{"compound": "Mn2V3W(PO4)6", "space_group": "No. 1", "method": "r²SCAN+U", "mean atoms-in-molecules (AIM) charge on Mn [e]": 1.63, "mean atoms-in-molecules (AIM) charge on V [e]": 2.08, "mean atoms-in-molecules (AIM) charge on W [e]": 3.00, "mean atoms-in-molecules (AIM) charge on P [e]": 3.90, "mean atoms-in-molecules (AIM) charge on O [e]": -1.50}
{"compound": "Nb7Rh", "space_group": "No. 166", "method": "DFT (r2SCAN)", "mean atoms-in-molecules (AIM) charge on Nb [e]": 0.20, "mean atoms-in-molecules (AIM) charge on Rh [e]": -1.38}
{"compound": "Ge(SO4)2·2H2O", "space_group": "No. 14", "method": "r²SCAN+rVV10", "mean atoms-in-molecules (AIM) charge on Ge [e]": 2.67, "mean atoms-in-molecules (AIM) charge on H [e]": 0.68, "mean atoms-in-molecules (AIM) charge on S [e]": 4.08, "mean atoms-in-molecules (AIM) charge on O [e]": -1.36}
{"compound": "Ba4Pt2Cl", "space_group": "No. 166", "method": "r²SCAN+rVV10", "mean atoms-in-molecules (AIM) charge on Ba [e]": 1.07, "mean atoms-in-molecules (AIM) charge on Pt [e]": -1.69, "mean atoms-in-molecules (AIM) charge on Cl [e]": -0.89}
{"compound": "Gd(SeO3)Cl", "space_group": "No. 62", "method": "DFT (r2SCAN)", "mean atoms-in-molecules (AIM) charge on Gd [e]": 2.24, "mean atoms-in-molecules (AIM) charge on Se [e]": 2.13, "mean atoms-in-molecules (AIM) charge on Cl [e]": -0.76, "mean atoms-in-molecules (AIM) charge on O [e]": -1.20}
{"compound": "LaRhP", "space_group": "No. 109", "method": "DFT (r2SCAN)", "mean atoms-in-molecules (AIM) charge on La [e]": 1.61, "mean atoms-in-molecules (AIM) charge on Rh [e]": -0.70, "mean atoms-in-molecules (AIM) charge on P [e]": -0.91}
{"compound": "Ta6PtAl", "space_group": "No. 200", "method": "DFT (r2SCAN)", "mean atoms-in-molecules (AIM) charge on Ta [e]": 0.33, "mean atoms-in-molecules (AIM) charge on Pt [e]": -2.19, "mean atoms-in-molecules (AIM) charge on Al [e]": 0.22}
{"compound": "La4MgGa3", "space_group": "No. 123", "method": "DFT (r2SCAN)", "mean atoms-in-molecules (AIM) charge on La [e]": 1.09, "mean atoms-in-molecules (AIM) charge on Mg [e]": -0.14, "mean atoms-in-molecules (AIM) charge on Ga [e]": -1.40}
{"compound": "CuAgZn4", "space_group": "No. 123", "method": "DFT (r2SCAN)", "mean atoms-in-molecules (AIM) charge on Cu [e]": -0.17, "mean atoms-in-molecules (AIM) charge on Ag [e]": -0.26, "mean atoms-in-molecules (AIM) charge on Zn [e]": 0.11}
{"compound": "Rb3AcSb2O6", "space_group": "P-3m1", "method": "DFT (r2SCAN)", "mean atoms-in-molecules (AIM) charge on Rb [e]": 0.84, "mean atoms-in-molecules (AIM) charge on Ac [e]": 2.32, "mean atoms-in-molecules (AIM) charge on Sb [e]": 1.71, "mean atoms-in-molecules (AIM) charge on O [e]": -1.37}
{"compound": "LaInWO6", "space_group": "No. 163", "method": "DFT (r2SCAN)", "mean atoms-in-molecules (AIM) charge on La [e]": 2.30, "mean atoms-in-molecules (AIM) charge on In [e]": 2.00, "mean atoms-in-molecules (AIM) charge on W [e]": 3.16, "mean atoms-in-molecules (AIM) charge on O [e]": -1.25}
{"compound": "La4IrGa3", "space_group": "Pmm2", "method": "DFT (r2SCAN)", "mean atoms-in-molecules (AIM) charge on La [e]": 1.27, "mean atoms-in-molecules (AIM) charge on Ir [e]": -1.82, "mean atoms-in-molecules (AIM) charge on Ga [e]": -1.08}
{"compound": "Mg3Au", "space_group": "No. 165", "method": "DFT (r2SCAN)", "mean atoms-in-molecules (AIM) charge on Mg [e]": 1.45, "mean atoms-in-molecules (AIM) charge on Au [e]": -4.35}
{"compound": "Zr3CN2", "space_group": "No. 71", "method": "DFT (r2SCAN)", "mean atoms-in-molecules (AIM) charge on Zr [e]": 2.01, "mean atoms-in-molecules (AIM) charge on C [e]": -2.18, "mean atoms-in-molecules (AIM) charge on N [e]": -1.93}
{"compound": "TiNb4Ir5", "space_group": "P4/mmm", "method": "DFT (r2SCAN)", "mean atoms-in-molecules (AIM) charge on Ti [e]": 1.56, "mean atoms-in-molecules (AIM) charge on Nb [e]": 1.23, "mean atoms-in-molecules (AIM) charge on Ir [e]": -1.30}
{"compound": "Na2GaCrO4", "space_group": "No. 10", "method": "r²SCAN+U", "mean atoms-in-molecules (AIM) charge on Na [e]": 0.86, "mean atoms-in-molecules (AIM) charge on Ga [e]": 1.94, "mean atoms-in-molecules (AIM) charge on Cr [e]": 1.83, "mean atoms-in-molecules (AIM) charge on O [e]": -1.37}